When cubic cadmium selenide (110) with a platinum dioxide (010) overlayer is calculated with r2SCAN+rVV10, the ideal work of separation is 1.17 J m⁻², the shortest film–substrate distance is 1.90 Å and the interface dipole is 2.80 eV. We ran r2SCAN with HSE06 band edges on a crystalline NbTa gate electrode on a-HfO2, with 7 O/nm² at the interface (remark: a learned potential made the glass; doubtful) and found that its Schottky barrier to the valence band is 3.754 eV. We ran r2SCAN with hybrid band edges on a-B0.8Ga0.2O1.5 on a gallium nitride substrate (remark: a learned potential made the glass; this method failed a lab check: barrier for electrons) and found that its conduction band offset (barrier for electrons) is 3.573 eV. When a HgCdTe2(001) [zincblende (100)]/hexagonal cadmium sulfide (10-10) junction is calculated with r2SCAN+rVV10 with HSE06 band edges, the valence band offset ΔEv (positive if lower in CdS) is 0.93 eV and the conduction band offset ΔEc (positive if lower in CdS) is -0.83 eV. We ran r2SCAN+rVV10 on monoclinic alumina(100) with a titanium dioxide (100) (P42/mnm) overlayer and found that its ideal work of separation is 0.70 J m⁻², its shortest film–substrate distance is 1.88 Å and its interface dipole is 0.48 eV. When zirconium trisulfide (001) with a Sr3GeO(100) overlayer is calculated with r2SCAN+rVV10, the ideal work of separation is 1.37 J m⁻², the shortest film–substrate distance is 2.83 Å and the interface dipole is -3.30 eV. We ran r2SCAN on a Ba3In gate electrode on a-Al2O3 (remark: a learned potential made the glass; this method failed a lab check: effective work function on HfO₂) and found that its effective work function is 3.233 eV. We ran r2SCAN+rVV10 with HSE06 band edges on the yttrium(0001)–hafnium germanate (112) interface and found that its Schottky barrier to the conduction band is 1.73 eV.